At the GGA-PBEsol level, CuGaPd2 [I4/mmm, #139] shows a volume of 13.5 Å³ per atom.